Simulation summary

| Crystal | Symmetry | System | Theory | Remark | Result |
|---|---|---|---|---|---|
| F-modified Ge(100) (9.4 F atoms/nm² added to the clean p(2×2) buckled-dimer surface) | - | recoil ejection of GeF from the surface, 5.927 eV outward normal kick, whole GeF moiety, anchored by 2 Ge-Ge and 2 Ge-F back-bonds, Ge 1.73 Å below the highest atom, 1.28 nm² cell, 0 K, 1 trajectory | r²SCAN molecular dynamics | - | net potential-energy increase ΔE_p after 15.57 fs 0.97 eV; net potential-energy increase ΔE_p after 32.73 fs 2.36 eV; net potential-energy increase ΔE_p after 52.3 fs 2.96 eV; net potential-energy increase ΔE_p after 75.19 fs 3.13 eV; net potential-energy increase ΔE_p after 98.07 fs 3.47 eV; net potential-energy increase ΔE_p after 120.95 fs 3.70 eV |
| the reaction SiH2Cl2* → SiH2Cl* + Cl* on Si-terminated NbSi2(10-12) precovered with 7.8 CH3O per nm² | - | 1.53 nm² cell | RPBE//rev-vdW-DF2 | the surface itself rearranges; the layer rearranges into a higher form than its reference, and a lower one may exist; only an estimate, as no saddle converged; it binds differently on the clean surface; further bonds break past the saddle | coverage-induced shift of the transition-state energy from its clean-surface value, both relative to the gas phase 2.76 eV |
| cristobalite-like GeSe2 | No. 122 | Mn on the Ge site | HSE | less sure for a partly filled d or f shell; the host's gap may be too narrow; this method missed its lab check | E(0/-1) - E_VBM 0.55 eV; E_CBM - E(0/-1) 1.90 eV; E(-1/-2) - E_VBM 1.31 eV; E_CBM - E(-1/-2) 1.13 eV |
| monoclinic ZrO2 | P21/c | Si on Zr's site next to interstitial H, charge 0, spin 1/2, about C1 symmetry, nucleus: O with 1 H at 1.00 Å and 3 Zr at 2.17 to 2.26 Å, 2.92 Å from the atom with the most spin | DD-PBE0 on HSE06 geometries | this charge is never the stable one | Fermi contact hyperfine coupling a_iso of ¹⁷O -65.0 MHz; electron–nuclear dipolar coupling constant T for ¹⁷O (A∥ = A_iso + 2T) -14.4 MHz; quadrupolar coupling constant χ of oxygen-17 -5.59 MHz; integrated spin magnetization in the atom's Voronoi volume 0.080 electrons |